Calculated properties

formula & case & method & remark & C_Q (e²qQ/h) of ¹⁷O [MHz] \\
\hline
amorphous InGaZnO$_4$ with a low mass density of 5.24 g cm⁻³ & O atom (bonded to 1 In, 1 Ga and 1 Zn at 1.82 to 2.06 Å), defect-free, quenched sample 1 & LAK on r²SCAN geometries & such values missed their lab check; a learned potential made the glass & 5.02 \\